[PET-OMAD-S (machine-learned potential)] CsCl-type RuTi: Poisson's ratio ν_H in the Hill approximation = 0.286, aggregate compressional wave velocity V_P = 6.260 km/s, shear sound speed (polycrystalline) = 3.429 km/s, Debye temperature Θ_D from the average sound velocity = 471.1 K